Simulation summary

A C atom (bonded to 2 H, N and C; one of 4 alike) of intact adsorbed Hf(NEtMe)4 on hydroxylated monoclinic HfO2(-111) slab carrying 2.3 terminal OH groups, 2.3 bridging OH groups and 2.3 H2O molecules per square nanometer of surface (coverage 0.76 per nm²) was studied in HSE06 ΔSCF on r2SCAN+rVV10 geometries (remark: its lab check passed, but had no case like this; at best metastable, as a reacted form is lower; a bond of the surface opens), where its EB(C 1s) (adsorbate-free surface E_vac = 0, calibrated to one experimental line) equals 290.05 eV.
Within PBEsol ΔSCF on r2SCAN+rVV10 geometries, a C atom (bonded to 2 C and Si) of intact adsorbed SiPh(OMe)3 on dehydrated a-SiO2 surface carrying free OH groups (1.4 per nm²) alongside strained, exposed Si atoms (coverage 0.69 per nm²) (remark: its lab check passed, but had no case like this; one small patch, and a learned potential made the glass; the surface is metastable, as it has a lower form; at best metastable, as a reacted form is lower) is found to have an EB(C 1s) (adsorbate-free surface E_vac = 0, calibrated to one experimental line) of 290.60 eV.